Computed values

DFT-LDA predicts that the (11-20) surface of Co2Pd (P-3m1) (6.4 Å film) has a vacuum work function of 4.92 eV.

GGA-PBE gives neutral Ni on the Si site (NiSi) in NiTiSi2 (#123) (32-site supercell, all Δμ = 0 relative to the elemental phases) a defect formation enthalpy ΔHf of -0.69 eV.

DFT-LDA predicts that NaCl-type ThSb (remark: doubtful: it includes the strain energy of another functional's geometry) has a heat of formation of -0.89 eV/atom.

PBE0@PBE predicts that the (11-20) surface of AlYO3 (#167) (10.6 Å slab) has a VBM depth below vacuum of 8.13 eV.